Calculated properties

| Compound | Space group | System | Method | Remark | Result |
|---|---|---|---|---|---|
| first intermediate in the aqueous cleavage of the Si-H bond of Si(OSiH3)3-H (a cluster model of silicon's native oxide) by OH⁻ | - | 3 further explicit waters, etchant at 1 mol/L, associative path; at this point: adduct | ωB97M-V/SMD//B3LYP-D4 | - | Si-H Wiberg bond order (bond to the leaving group) 0.79; intrinsic atomic orbital charge on the central Si 1.61 e; intrinsic atomic orbital charge on the leaving H -0.25 e |
| gaseous GeF3I | - | name: trifluoroiodogermane | binary-encounter-Bethe (BEB) theory on Hartree-Fock orbitals with an ωB97M-V threshold | not checked against measurements | total electron-impact ionization cross section at 100 eV 9.25 Å²; total electron-impact ionization cross section at 200 eV 7.73 Å²; total electron-impact ionization cross section at 500 eV 4.78 Å²; total electron-impact ionization cross section at 1000 eV 2.97 Å² |
| the reaction SiHI3* → SiHI2* + I* on Si-terminated CoSi2(111) | - | - | RPBE//rev-vdW-DF2 | not checked against measurements | reaction energy (each species adsorbed separately) -1.09 eV |
| non-crystalline In–Ga–Zn oxide with [In]:[Ga]:[Zn] = 4:1:1 | - | O atom (bonded to 4 In at 2.16 to 2.28 Å), pristine structure from quench run 2 | HSE06 on r²SCAN geometries | such values missed their lab check; a learned potential made the glass | quadrupole coupling C_Q of ¹⁷O 2.81 MHz |
| hydrogen-covered silicon (001)-2×1 surface with its in-plane lattice parameter changed by +1.5% | - | reaction H* + H* → H2(g) (recombinative desorption; both atoms leave one Si atom) with both atoms from the first of two neighbouring top atoms that aren't dimerised (SiH-H and SiH-H), cell cross-section 2.44 nm² parallel to the surface | r²SCAN+rVV10 | not checked against measurements | reaction energy (to the separated products) 1.79 eV; reaction energy (to the adsorbed products, before desorption) 1.93 eV |
| hydroxylated bixbyite In2O3(111) surface with 3.4 bridging OH/nm² | - | band of the symmetric Mo-O stretch of O bonded to In and Mo (mixed with the skeletal bend at In bonded to six O; one mode per cell) at the reacting site after the step O-H* + MoO2Cl2 → O-MoO2Cl* + HCl, cell covering 1.8 square nanometres | rev-vdW-DF2 | the product may have lower forms | mean length of the stretching bonds 1.739 Å |
| single Mg atom on a freestanding h-BN sheet, one layer thick, with one N atom removed | - | - | RPBE on r²SCAN+rVV10 geometries | the same calculation in r2SCAN+rVV10 missed its lab check | binding energy (at its deepest site, against the free atom, positive if bound) 0.33 eV; energy relative to the free atom (at the transition state for passing through) 3.15 eV; energy relative to an adatom on the pristine sheet (at its deepest site) -0.38 eV; energy relative to an adatom on the pristine sheet (at the transition state for passing through) 3.10 eV |
| gaseous BiMe2Cl | - | - | PBE0-D3(BJ) | - | Bi-C distance (centre to ligand) 2.239 Å; Bi-Cl distance (centre to ligand) 2.463 Å; intrinsic atomic orbital charge on the central Bi 0.89 e; Bader charge on the central Bi 1.15 e |
| non-crystalline In–Ga–Zn oxide with [In]:[Ga]:[Zn] = 2:2:1 | - | O atom (bonded to 1 In, 2 Ga and 1 Zn; 2.87 Å from the defect) at interstitial H (charge +1; as a hydroxyl; nearest metals In at 2.3 Å, In at 2.6 Å, In at 2.7 Å, In at 2.7 Å and Ga at 3.0 Å) | r2SCAN | such values missed their lab check; a learned potential made the glass; includes a lasting rearrangement of the glass | quadrupole coupling C_Q of ¹⁷O 2.26 MHz; field-gradient asymmetry η 0.49 |
| NiSi2 | Fm-3m | self-supporting film (orientation (100), thickness 2.87 nm), conduction along [001] at 300 K, 21 layers of atoms, each face ending in silicon | r2SCAN | not checked against measurements | ballistic conductance per width 21.4 G₀/nm; ballistic conductance per cross-sectional area 0.577 ×10¹⁵ S/m²; ratio to the bulk's ballistic conductance per area 1.10; ratio to the bulk's conductivity (at the same constant relaxation time) 1.05 |
| tungstenite (WS2) | P63/mmc | C at the W position (C_W) | r²SCAN+rVV10 with HSE06 band edges | a charge may not be stable | transition level above valence band (-1/-2) 1.34 eV; transition level below conduction band (-1/-2) 0.24 eV |
| neutral Sc atom interacting with a neutral Hg atom in vacuum | - | lowest-energy electronic state found | scalar-relativistic r²SCAN | - | highest occupied orbital energy (2.2 Å apart) -3.43 eV; highest occupied orbital energy (2.4 Å apart) -3.28 eV; highest occupied orbital energy (2.6 Å apart) -3.12 eV; highest occupied orbital energy (2.8 Å apart) -3.70 eV |
| Se on Hf's site in free-standing monolayer 1T-HfSe2 | - | - | dielectric-dependent range-separated hybrid r²SCAN | - | most stable charge with Fermi level in mid gap 0.00 e; highest stable charge 0.00 e; lowest stable charge -2 e |
| amorphous SiO2 with a methylated surface, used as a model of SiOCH, having 2.8 Si-CH3 and 1.4 OH per square nanometer | - | reaction O-H* + Hf(NMe2)4 → O-Hf(NMe2)3* + HNMe2 (Hf(NMe2)4 = tetrakis(dimethylamido)hafnium) at a full inhibitor layer of acetic acid (bound by AcOH + OH* → C2H3O2* + H2O; 0.7 per nm²), cell footprint 1.45 nm² | ωB97M-V//r²SCAN+rVV10 | not checked against measurements; one patch of a glass that a learned potential made; the slab may have a lower form | reaction energy (from the separated reactants to the adsorbed products) -1.71 eV; reaction energy (from the separated reactants to the separated products) -0.89 eV |
| amorphous Ta2O5 surface bearing 4.7 OH groups per nm² | - | reaction O-H* + Ru(chd)(CO)3 → O-Ru(CO)3(chd·H)* (Ru(chd)(CO)3 = tricarbonyl(1,3-cyclohexadiene)ruthenium), cell footprint 1.27 nm² | HSE06-D3(BJ)//r²SCAN+rVV10 | r2SCAN+rVV10 missed its lab check on barriers; one patch of a glass that a learned potential made; the slab has a lower form | activation barrier (from the adsorbed state) 1.45 eV; transition-state energy (relative to the separated reactants) 0.16 eV |
| the gas-phase dissociative electron attachment e⁻ + Ru(allyl)I(CO)3 → Ru(allyl)(CO)3 + I⁻ | - | - | B2GP-PLYP-D3(BJ)//ωB97X-D3(BJ) | not checked against measurements | thermochemical threshold energy at 0 K -0.37 eV |
| reaction 2 CoH(PF3)4(g) + 9 Al(N(CH3)2)3(g) → Co2Al9(s) + 8 PF3(g) + 27 CH3NCH2(g) + 29/2 H2(g) | - | - | r²SCAN+rVV10//rev-vdW-DF2 | this method missed its lab check, putting depositions too far uphill | electronic reaction energy 45.33 eV; reaction free energy with each gas at 1 bar (200 °C) 12.17 eV; reaction free energy with each gas at 1 bar (300 °C) 6.37 eV; reaction free energy with each gas at 1 bar (400 °C) 0.56 eV |
| amorphous Al2O3 surface bearing 7.2 OH groups per nm² | - | reaction Hf(NEtMe)4 → Hf(NEtMe)3* + NEtMe* (Hf(NEtMe)4 = tetrakis(ethylmethylamido)hafnium), cell footprint 2.22 nm² | ωB97M-V//r²SCAN+rVV10 | r2SCAN+rVV10 missed its lab check on barriers; one patch of a glass that a learned potential made; the slab has a lower form | transition-state energy (relative to the separated reactants) -0.76 eV |
| beta-Ga2O3 | C2/m | interstitial O next to interstitial O, charge +2, at a 3-fold site of O, C1 symmetry, local vibrational mode: the 2nd highest of 2, shared by the defect's O and O | RPBE at r²SCAN's lattice | its lab check passed, but had no case like this | harmonic wavenumber 884 cm-1 |
| defect complex of W_Ga and H near the interface of amorphous Al2O3 on amorphous InGa3Zn2O8 | - | 0.6 Å into the a-InGa3Zn2O8 from interface 1 | HSE06 | one site in one model; includes a wider rearrangement of the stack; the passivant doesn't stay bonded at the defect; an unsure charge correction; not checked against measurements | binding energy (positive if bound) relative to interstitial H 5.5 Å into the amorphous InGa3Zn2O8 (Fermi level at the VBM of amorphous InGa3Zn2O8) 1.61 eV; binding energy (positive if bound) relative to interstitial H 5.5 Å into the amorphous InGa3Zn2O8 (Fermi level at the CBM of amorphous InGa3Zn2O8) 1.61 eV |
| amorphous In-Ga oxide (In:Ga = 3:1) | - | O atom (bonded to 1 In and 2 Ga at 1.81 to 2.10 Å), defect-free, quenched sample 2 | LAK on r²SCAN geometries | such values missed their lab check; a learned potential made the glass | quadrupole coupling C_Q of ¹⁷O 4.42 MHz |
| YPd2Ga | Pnma | r2SCAN structure, axes c < b < a | LAK | - | ballistic conductance per area (across the (111) plane) 0.443 ×10¹⁵ S/m² |
| isolated Cu adatom on Hf(0001) | - | - | RPBE | the same calculation in r2SCAN+rVV10 missed its lab check on barriers; the slab's magnetism may be an artefact | hopping diffusion barrier in the easiest direction 0.120 eV |
| amorphous Al3O3N | - | reaction Al-N + H2O → Al-OH + H-N of one molecule with one Al-N bond, at one 1.87 Å bond picked for a low transition state, with the attacked Al bonded to 2 O and 2 N, and the leaving N to 4 Al at angles of 82°, 110° and 156° to the bond, before the molecule comes | r²SCAN+rVV10 | a learned potential made the glass | Bader charge of the attacked Al 2.45 e; Bader charge of the leaving N -2.39 e |